Within r²SCAN on r²SCAN+rVV10 geometries, an O atom (bonded to Ru; one of 2 alike) of intact adsorbed RuO4 on chlorinated rutile TiO2(110), with 2.6 terminal Cl and 2.6 bridging Cl per nm² (surface coverage 0.87 nm⁻²) (remark: less sure, as electrons probably drifted into a level that the hole pulls down) is found to have a QTAIM charge of O in the presence of the core hole, including the hole's charge of -0.37 e and a change in adsorbate Bader electron population from the ground state to the core-hole state (overestimates electron transfer) of 0.60. Within r²SCAN on r²SCAN+rVV10 geometries, a surface O atom (bonded to 3 Al; accepting an H bond from N; 2.4 Å below the adsorbate-free surface's top heavy atom) beside reacted NH3 (turned into NH4 (with H from the slab, with no bond to the surface)) on hydroxylated α-Al2O3(0001), with 5.1 terminal OH and 5.1 bridging OH per nm² (coverage 0.73 per nm²) (remark: other products may be lower) is found to have a Bader charge on O in the ground state of -1.66 e and a QTAIM charge of O in the presence of the core hole, including the hole's charge of -0.93 e. Within r²SCAN on r²SCAN+rVV10 geometries, a surface O atom (bonded to 2 La, and to Ta of the adsorbate; level with the adsorbate-free surface's top heavy atom) beside the adsorbed product of the step O-H* + O-Ta(NMe2)4* → (O)2Ta(NMe2)3* + HNMe2 (earlier: Ta(NMe2)5 binds at O-H and loses NMe2 as HNMe2) on hydroxylated (0001) surface of hexagonal La₂O₃ with 10.0 OH groups per nm² (surface coverage 0.83 nm⁻²) (remark: one of several forms of this termination; the surface is metastable, as it has a lower form; the product may have lower forms) is found to have a Bader charge on O in the ground state of -1.24 e. Within r²SCAN on r²SCAN+rVV10 geometries, a surface O atom (bonded to H and Hf, and to Mo of the adsorbate; accepting an H bond from O; level with the adsorbate-free surface's top heavy atom) beside intact adsorbed MoO2Cl2 on hydroxyl-covered m-HfO₂(1̄11) with terminal OH at 2.3/nm², bridging OH at 2.3/nm² and H₂O at 2.3/nm² (surface coverage 0.76 nm⁻²) (remark: a bond of the surface opens) is found to have a Bader charge on O in the ground state of -1.30 e and a QTAIM charge of O in the presence of the core hole, including the hole's charge of -1.00 e.